Calculated properties

RPBE//r2SCAN+rVV10 run on α-cristobalite SiO2(101) with 4.9 single silanols per nm², reaction O-SiHCl2* + O3 → O-SiCl2(OOOH)* (oxidant's insertion; following O-H* + SiHCl3 → O-SiHCl2* + HCl; the grafted Si is bonded to one O of the surface), 1.63 nm² cell (remark: not checked against measurements) finished: adsorption energy before reaction (negative if bound) = 0.15 eV, reaction energy (from the separated reactants to the product) = -2.72 eV, reaction energy (from the separated reactants to the product, at the best site found) = -2.84 eV